Calculated properties

Compound & Symmetry & System & Method & Remark & Result \\
\hline
β-Si3N4 (0001) surface with NH2 and NH densities of 6.0 and 6.0 nm⁻², respectively & - & reaction N-H* + Mo(NtBu)2(NMe2)2 → N-Mo(NtBu)2(NMe2)* + HNMe2 (first ligand exchange), slab model with a 1.50 nm² lateral cell & r²SCAN+rVV10 & - & ΔZPE‡ (transition state minus adsorbed state) -0.10 eV; change in the transition-state energy on including ZPE, versus separated reactants -0.08 eV; ZPE correction to the adsorption energy of the unreacted adsorbed state 0.02 eV; zero-point vibrational energy (ZPVE) correction to the reaction energy between separated reactants and separated products -0.01 eV \\
a-InGaO (In:Ga = 1:5) & - & Ga atom (neighbours O at 1.82, 1.88, 1.88 and 1.88 Å; nearest metal Ga at 3.02 Å; 4.72 Å from the defect) at an O vacancy holding one H (charge 0; as H on metal; the missing O was bonded to 1 In and 2 Ga; nearest metals Ga at 1.9 Å, In at 2.1 Å, Ga at 2.1 Å, Ga at 3.1 Å and Ga at 3.6 Å) & LAK on r²SCAN geometries & not checked against measurements; a learned potential made the glass; the isotropic part lacks core polarization; this form is never the stable one in HSE06 & isotropic component of the ⁶⁹Ga hyperfine coupling tensor 110 MHz; principal hyperfine parameter A_ii(⁶⁹Ga), smallest by absolute value 105 MHz; intermediate-magnitude principal value of the ⁶⁹Ga hyperfine tensor 106 MHz; largest-magnitude ⁶⁹Ga A-tensor principal component 120 MHz \\
the gas-phase dissociation PtCl(CO)2⁻ → PtCl(CO)⁻ + CO & - & - & ωB97M-V//ωB97X-D3(BJ) & not checked against measurements & dissociation energy (T = 0 K) 0.46 eV \\
B-doped layered hexagonal Al0.67Sc0.33N (16.7% of cation sites, layers held flat) & - & wz (0001) in-plane lattice, ε_∥ = +1%, 1 SQS, Al24Sc16B8N48 & LDA & not checked against measurements & a lattice parameter 3.231 Å; lattice constant c 4.579 Å \\
Si(100)-(2×1) fully covered by NH2–Si–Si–H dimers, all oriented the same way within the row & - & etch step (*Si)2(*SiH)Si(NH2) + HF(g) + H2O(g) → (*Si)2SiF(NH2) + *SiH2 + H2O(g) (HF breaking the Si-Si dimer bond, with H2O as the proton's relay), simulation box with 1.18 nm² in-plane area & RPBE//r²SCAN+rVV10 & not checked against measurements & coadsorption energy E_coads of both reactant molecules (negative = bound) -0.59 eV; reaction energy from separated reactants to separated products -0.84 eV; relative energy of the adsorbed product state (separated reactants = 0) -0.92 eV; energy required to desorb the volatile reaction product 0.08 eV \\
reaction Rh(EtCp)(chd)(g) + 13 (CH3)2NNH2(g) → Rh(s) + 13 CH3NCH2(g) + 13 HCN(g) + 43/2 H2(g) & - & chd: 1,3-cyclohexadiene & RPBE//rev-vdW-DF2 & this method missed its lab check, putting depositions too far uphill & electronic contribution to the reaction energy 18.44 eV; reaction free energy at 200 °C with each gas at 1 bar -11.26 eV; reaction free energy at 300 °C with each gas at 1 bar -16.14 eV; reaction free energy at 400 °C with each gas at 1 bar -21.09 eV \\
a-GaZnO (Ga:Zn = 1:1) & - & O atom (bonded to 2 Ga and 1 Zn; 3.26 Å from the defect) at an O vacancy (charge 0; the missing O was bonded to 3 Ga; nearest metals Ga at 1.5 Å, Ga at 1.7 Å, Ga at 2.7 Å, Zn at 3.1 Å and Zn at 3.2 Å) & r2SCAN & such values missed their lab check; a learned potential made the glass & ¹⁷O C_Q 5.29 MHz; EFG asymmetry parameter η 0.35 \\
molybdenum phosphide (MoP) & P-6m2 & Cu replacing Mo (Cu_Mo), rich conditions defined by equilibrium with the elemental solids or by vacancy formation energies falling to zero, other intermetallic or compound phases disregarded & optB86b-vdW on r²SCAN geometries & not checked against measurements & dissolution energy of Cu from bulk Cu (Mo-rich) 2.36 eV; dissolution energy of Cu from bulk Cu (P-rich) 0.99 eV \\